{"compound": "interstitial H atom in the vicinity of the a-Y₂O₃/a-SiO₂ interface", "system": "3.9 Å deep in the amorphous SiO₂ measured from interface #1, number of bonds: 1 to O for charge +1 e, 1 to Si for charge -1 e", "method": "HISS", "remark": "one site in one model; a metastable level in HSE06; the same calculation in HSE06 missed its lab check", "transition level above valence band of amorphous Y2O3 (+1/0) [eV]": 4.26}